formula, symmetry, functional, net moment [μB/atom]
Zn2FeIrO6, P21/c, r2SCAN+U, 0.30
InLaCa2N, P4/mmm, r2SCAN+rVV10, 0.12
NiMo4Nb5, P4/mmm, DFT (r2SCAN), 0.00
Eu3Al2Ge4, C2/m, DFT (r2SCAN), 2.33
TlPdGd, P-62m, DFT (r2SCAN), 2.49
CoNi2Na2O6, C2/m, r2SCAN+U, 0.00
FeMg5Cl12, C2/m, r2SCAN+U+rVV10, 0.22
ZnAu6Ni, P4/mmm, DFT (r2SCAN), 0.01
Ni4Bi3LaO12, P1, r2SCAN+U, 0.00
MnGaAlO4, Cmcm, r2SCAN+U, 0.00
NpInCdBr6, P-31c, r2SCAN+U, 0.44
ZrY2Cs3Te6, C2/m, r2SCAN+rVV10, 0.00
Ti2WFe5B2, P4/mbm, DFT (r2SCAN), 0.00
SrCoCuGe2, I-4m2, DFT (r2SCAN), 0.00
VRhIr2, Ama2, DFT (r2SCAN), 0.00
Ga3InBa3, C2/m, DFT (r2SCAN), 0.06